{"compound": "Ag2As2S3TeSe2", "space_group": "No. 8", "method": "DFT (r2SCAN)", "DOS near EF (about ±0.2 eV) [states/eV per atom]": 0.297}